formula & case & theory & shortest Y–C bond length (central atom to ligand) [angstrom] & largest Y–C separation between centre and ligand [angstrom] & distance between Y and Br [angstrom] & ∠(Br–Y–Cp)_min [deg] & max ∠(Br–Y–Cp) [deg] & Cp(centroid)–Y–Cp(centroid) angle [deg] \\
\hline
gaseous YCp2Br⁻ & doublet, anion of: bromobis(cyclopentadienyl)yttrium & ωB97X-D3(BJ) & 2.620 & 2.654 & 2.731 & 111 & 112 & 132 \\